First-principles data

formula  case  functional  remark  ionisation energy [eV]
Ba$_3$ICl$_5$  freestanding sheet  RPBE  doubtful  6.84
In$_5$GaS$_6$  freestanding sheet, lattice fixed to that of In$_5$GaSe$_6$  DFT-PBEsol  doubtful  6.08
SnPtS4  sheet  rSCAN  -  6.42
MgZnPI  freestanding sheet, uniaxial strain of +2% in the sheet plane, transverse to the shortest primitive vector  HSE06@PBE  doubtful  3.66